DFT (r2SCAN) gives AgCs2F4 (I4/mmm, tetragonal) a colour CIELAB (L*) of 22, a colour CIELAB (a*) of 4, a colour CIELAB (b*) of -9 and a colour CIELAB (C*) of 9.
DFT (r2SCAN) predicts that Au6Pd5Fe (Immm, orthorhombic) has a formation energy of -0.09 eV per atom.